First-principles data

[r2SCAN+U] monoclinic Co₂P₂O₇ (cobalt pyrophosphate) in C2/m: calculated Eg^dir = 3.77 eV